Task: estimate the HSE06 result for a substitutional gold dopant (AuSi) in elemental silicon-I (charge +1, spin 1, about Cs symmetry, nucleus: Au with 4 Si at 2.44 to 2.47 Å, part of the defect and with the most spin) (remark: the ground state is unsure).
Answer: net spin on the atom (in its Voronoi cell) 0.340 electrons, net s spin on the atom (in its PAW sphere) -0.007 electrons, net p spin on the atom (in its PAW sphere) 0.171 electrons and net d spin on the atom (in its PAW sphere) 0.057 electrons